Computed values

Q: What does r²SCAN give for a hexagonal V3WN4(11-20) slab (P-6m2)?
A: The E_vac − EF is 4.68 eV.

Task: estimate the r²SCAN result for an orthorhombic V2C(011) slab (Pnma).
Answer: E_vac − EF 4.16 eV

Q: What does r2SCAN+D4 give for a rhombohedral WMo6(10-11) slab (R-3m)?
A: The E_vac − EF is 3.96 eV.

Q: What does r²SCAN give for a trigonal Fe2Ni(21-30) slab (P-3m1)?
A: The E_vac − EF is 4.46 eV.